Computed values

| formula | symmetry | case | method | remark | result |
|---|---|---|---|---|---|
| cubic Ge (germanium) | Fd-3m | under uniaxial tension along [111], all other stress components relaxed | RPBE | the same calculation in r2SCAN missed its lab check | ideal tensile strength (first peak of the true stress) 10.9 GPa |
| a-SiO2 with 4.1 F/nm² | - | ligand transfer F* + Hacac → acac* + HF, which hands acac to a top Si atom (originally bonded to 3 O and 1 F), 1.45 nm^2 surface supercell | transition-state theory on HSE06-D3(BJ)//r2SCAN+rVV10 | r2SCAN+rVV10 missed its lab check on barriers; a higher saddle may lie on the way; one patch of a glass that a learned potential made | log10 of the rate of crossing the barrier in s⁻¹ (from the gas at 1 Torr, per free site, 150 °C) -6.6; log10 of the rate of crossing the barrier in s⁻¹ (from the gas at 1 Torr, per free site, 250 °C) -5.4; log10 of the rate of crossing the barrier in s⁻¹ (from the gas at 1 Torr, per free site, 350 °C) -4.6; log10 of the rate constant of crossing the barrier in s⁻¹ (from the adsorbed state, 150 °C) -1.7; log10 of the rate constant of crossing the barrier in s⁻¹ (from the adsorbed state, 250 °C) 0.8; log10 of the rate constant of crossing the barrier in s⁻¹ (from the adsorbed state, 350 °C) 2.5 |
| amorphous InGaZnO4 of low density (5.24 g/cm³) | - | O atom (bonded to 1 In and 2 Ga; 2.89 Å from the defect) at an O vacancy (charge +2; the missing O was bonded to 1 In, 1 Ga and 1 Zn; nearest metals In at 2.2 Å, Zn at 2.7 Å, Ga at 2.8 Å, Zn at 3.0 Å and Zn at 3.2 Å) | LAK on r2SCAN geometries | such values missed their lab check; a learned potential made the glass | quadrupole coupling C_Q of ¹⁷O 4.78 MHz |
| α-trisilicon tetranitride | - | Sb substituting for Si (SbSi), 6c Wyckoff site, 4 N neighbors, mean distance 1.74 Å | DFT (r2SCAN) | this charge state isn't settled | distance from the Sb atom to its nearest neighbour, N (charge -5) 2.23 Å; displacement of the Sb atom from the lattice site (charge -5) 0.61 Å |
| bixbyite diindium trioxide | Ia-3 | Pd substituting for In (PdIn), ground-state configuration in each charge state | DFT (r2SCAN) | not checked against measurements | relaxation volume (charge 0) -3.2 Å³ |
| CCCHCHCCO* dissociation into CCHCHCC* and CO* on Mo(111) | - | - | rev-vdW-DF2 | this method missed its lab check; the saddle has no imaginary mode on a rigid slab | activation barrier from the adsorbed reactant 0.73 eV |
| a free-standing (110) film of 8 cation layers cut from polar orthorhombic (Pca21) ZrO2 | - | polar axis c, with 1 × (3 O replaced by 2 N) on each face per 37 Å² cell | LDA on r2SCAN+rVV10 geometries | not checked against measurements | surface energy (mean of both faces, relative to the crystal and free NH3 and H2O at 0 K) 3.7 J/m²; energy relative to the bulk monoclinic (P21/c) phase and free NH3 and H2O at 0 K 1111.0 meV per cation; energy of the crystal that it was cut from relative to the bulk monoclinic (P21/c) phase 40.1 meV per cation; energy change from the bare film (per 3 O replaced by 2 N, taking up NH3 and giving off H2O, negative if favorable) 4.571 eV; magnitude of the difference between its faces' vacuum levels 0.01 eV |
| cubic RuAl (ruthenium monoaluminide) | Pm-3m | pure shear stress on the (112) plane in the [-1-11] direction | DFT (r2SCAN) | - | shear modulus (at small strain) 103 GPa |
| amorphous HfO2 with 6.7 OH per nm² | - | reaction [C2H3O2]* + Hf(MeCp)2Me(OMe) → Me* + [C2H3O2]Hf(MeCp)2(OMe)* (Hf(MeCp)2Me(OMe) = methoxo(methyl)bis(methylcyclopentadienyl)hafnium) at a full inhibitor layer of acetic acid (bound by AcOH + OH* → C2H3O2* + H2O; 6.7 per nm²), less one molecule per cell,, 1.19 nm² cell | r2SCAN+rVV10 | one patch of a glass that a learned potential made | Bader charge of the reacting O atom at the transition state -1.29 e; Bader charge of the reacting C atom at the transition state -0.55 e |
| clean copper (111) surface | - | reaction Si2Cl6 → Si2Cl5* + Cl*, simulation cell cross-section 0.88 nm² | rev-vdW-DF2//r2SCAN+rVV10 | r2SCAN+rVV10 missed its lab check on barriers; a lower, reacted state exists | activation barrier (from the adsorbed state) 0.74 eV |
| an adlayer of CH on Si-terminated PtSi(011) (axes b < a < c) | - | 1.58 nm² cell | optB88-vdW//rev-vdW-DF2 | not checked against measurements; the surface itself rearranges | mean formation energy per adsorbate (7.6 per nm², against CH4(g) and H2(g)) 1.77 eV; mean formation energy per adsorbate (8.2 per nm², against CH4(g) and H2(g)) 1.83 eV; mean formation energy per adsorbate (10.1 per nm², against CH4(g) and H2(g)) 1.93 eV |
| tetragonal (P42/nmc) ZrO2 with Ce on 12.5% of the cation sites | - | clamped to the polar phase's (001) plane at -2% biaxial strain, in its own lowest orientation, one quasi-random Zr28Ce4O64 cell | r2SCAN+rVV10 | - | mean Born effective charge of Ce 5.46 e; mean Born effective charge of Zr 5.51 e; mean Born effective charge of O -2.75 e |